| Crystal | Symmetry | Case | Functional | Result | experiment |
|---|---|---|---|---|---|
| O-doped Al12Ga36N48 | - | - | r2SCAN (Freysoldt) | depth of the (+/−) level -0.595 eV; defect correlation energy U 1.26 eV | - |
| cubic CrIr3 | Pm-3m | (111)-oriented surface | PBE | electron work function 5.24 eV | - |
| cubic Ca4SiP4 | P-43n | - | HSE06 | theoretical energy band gap 1.93 eV | - |
| CsAuSn2 | Cmcm | - | r2SCAN | mean atomic volume 33.3 Å3/atom | - |
| monoclinic CrOF | P21/m | - | r2SCAN+U+rVV10 | ρ_calc 4.24 g cm⁻³; energy relative to competing phases 194 meV atom⁻¹ | - |
| MgSeO3 | Pnma | - | r2SCAN | formation energy from the elements -1.75 eV/atom | MgSeO3 (amorphous): formation enthalpy -892.22 kJ/mol (298 K) |
| trigonal Rb3Sb2Cl9 | P-3m1 | - | HSE06 | theoretical energy band gap 2.82 eV | - |
| hexagonal TiPtAl | P63/mmc | - | r2SCAN | mean atomic volume 15.3 Å3/atom | - |